Crystal	Space group	System	Functional	Remark	Log10 of the solubility in I atoms per host atom (100 °C)	Log10 of the solubility in I atoms per host atom (400 °C)	Log10 of the solubility in I atoms per host atom (800 °C)
RuSi	Pm-3m	I at an interstitial site (I_i), I pushes one Si aside and takes its lattice position, HI/H2 atmosphere at 1 bar of each gas, barring compound formation	PBEsol on rescaled r2SCAN geometries	not checked against measurements; the small cell strains the interstitial, raising its energy	-161.7	-91.6	-59.0